crystal, system, method, remark, result
"Ta/Re(0001) (single adatom, B step, triangular microfacet)", -, RPBE, the same calculation in r2SCAN+rVV10 missed its lab check on metal adatoms, E_ads(step foot) relative to the gas-phase atom (negative = exothermic) -7.407 eV
gaseous ZrCl3(NC4H8), name: trichloro(pyrrolidino)zirconium, binary-encounter-Bethe (BEB) theory on G0W0 levels//ωB97X-D3(BJ), not checked against measurements, total ionisation cross section σ_ion for 70 eV electrons 27.4 Å²; total ionisation cross section σ_ion for 100 eV electrons 26.5 Å²; total ionisation cross section σ_ion for 200 eV electrons 20.7 Å²; total ionisation cross section σ_ion for 500 eV electrons 12.0 Å²; total ionisation cross section σ_ion for 1000 eV electrons 7.24 Å²
"SiMe3(NMe2) adsorbed on GaN(0001), with three Cl for every four top Ga atoms", "coverage 0.95 per nm², intact", HSE06-D3//r²SCAN+rVV10, "not checked against measurements; the gap nearly closes, so it's sensitive to the cell and method; the slab has an unscreened polarization field", binding energy to the surface (negative if bound) -0.57 eV
"a single V adatom on Si(100)-(2×1), with one Cl on each dimer atom", -, rev-vdW-DF2, "the same calculation in r2SCAN+rVV10 missed its lab check on barriers; the adatom is metastable, as it's lower once it enters or rearranges the surface; it may sink or react before it hops", adatom migration barrier for hopping in the most favorable direction 0.828 eV
substrate-free graphene, "one impact of a neutral 50 eV Ar atom, polar angle of incidence 55°, impact parameters of 1.92 Å and 1.27 Å with respect to two first-layer C atoms, surface temperature 0 K, depth counted downward from the top host atom", r²SCAN molecular dynamics, "one trajectory, not a mean", E_kin of the projectile at 0.8 fs 50.03 eV; E_kin of the projectile at 5 fs 49.98 eV; E_kin of the projectile at 9.2 fs 49.74 eV; E_kin of the projectile at 13.4 fs 48.86 eV; E_kin of the projectile at 17.6 fs 46.29 eV; E_kin of the projectile at 21.9 fs 41.70 eV
the aqueous reaction H2O2 + Si(OH)3(Si(GeH3)3) → H2O + Si(OH)3(OSi(GeH3)3), "undissociated molecules at 1 mol/L in pure water, no explicit solvent", ωB97M-V/SMD//B3LYP-D4, checked against only a few measurements, Δ_rG(25 °C) -515.1 kJ mol⁻¹; ΔE_rxn (electronic) -529.7 kJ mol⁻¹
"In-Ga-Zn oxide (amorphous, 1:1:4 metal atomic ratio)", "O atom (bonded to 1 Ga and 2 Zn at 1.85 to 1.91 Å), quenched sample no. 6, free of defects", r²SCAN with semicore states, such values missed their lab check; a learned potential made the glass, ¹⁷O NMR quadrupolar coupling parameter C_Q 4.77 MHz
decomposition of surface-bound MoO2Cl2 to surface-bound MoO2Cl and Cl on Mo(321) with 5.4 coadsorbed Al atoms per nm², in-plane cell area 1.11 nm², harmonic transition-state theory on optB88-vdW//rev-vdW-DF2, "the same calculation in rev-vdW-DF2 missed its lab check on clean surfaces' barriers; it may split as it lands; may be too fast, as any rise to the separated fragments isn't counted", log10 k_f(200 °C) in s⁻¹ 7.5; log10 k_f(300 °C) in s⁻¹ 8.5; log10 k_f(400 °C) in s⁻¹ 9.2
hydroxylated (101) face of α-cristobalite SiO2 with 4.9 OH nm⁻² present as single silanols, "band of the O-H stretch of OH bonded to Hf and Ta (one mode per cell) at the reacting site after the step Ta-O-H* + HfCl4 → Ta-O-HfCl3* + HCl (earlier: TaCl5 binds at O-H and loses Cl as HCl, then H2O replaces the grafted group's Cl with OH, releasing HCl (four times)), in-plane cell area of 1.6 nm²", rev-vdW-DF2, the product may have lower forms, mean bond length ⟨r⟩ of the stretching bonds 0.972 Å
regular near-interface Si–Si bond in SiO2/Si0.75Ge0.25(001) (Si0.75Ge0.25 pseudomorphic to Si), "1.6 Å into the Si0.75Ge0.25 from interface 1, total charge 0, reaction: Si-Si + H2S → Si-SH + H-Si", HSE06 + transition-state theory with a kT/h prefactor, "one path at one site in one model; an end point may not be fully relaxed; more than one step, with one saddle converged; the reactants have a lower arrangement; not checked against measurements", "log10(k_forward [s⁻¹]), ZPE included, at 125 °C -13.6; log10(k_forward [s⁻¹]), ZPE included, at 400 °C -2.6"
diffusion of the interstitial H along the coincidence interface of C54 TiSi2(001) with Ta-terminated WC-type TaN(0001), "interface built from 7 and 19 surface cells respectively, rotated 4.2° relative to each other, TaN strain components -1.2% and -1.8%, shortest cell edge a and longest c", RPBE, the same calculation in r2SCAN missed its lab check; an idealized interface; not relaxed in its magnetic state, "migration energy along [110] 0.72 eV; migration barrier in the plane, perpendicular to [110] 0.72 eV; minimum migration barrier over directions, relative to the bulk value 0.33 eV; migration barrier in the easiest direction minus the bulk's, plus the segregation energy -0.31 eV"
an In vacancy near the interface of Al2O3 on In-terminated InP(001), "6.5 Å into the InP from interface 1, the upper cation-terminated (001) face of InP against Al2O3, at a site bonded to 4 P", r²SCAN, one site in one model; a metastable level in HSE06; the defect moves or rebonds away from this site; the same calculation in HSE06 missed its lab check, defect transition level (-1/-2) above E_V of InP 0.66 eV